Simulation summary

## HfZr$_{2}$IrAg$_{2}$Al$_{3}$ (space group Amm2, orthorhombic)
r2SCAN results
average QTAIM atomic volume of Hf: 15.3 Å3
average QTAIM atomic volume of Zr: 15.2 Å3
average QTAIM atomic volume of Ir: 34.3 Å3
average QTAIM atomic volume of Ag: 27.5 Å3
average QTAIM atomic volume of Al: 9.4 Å3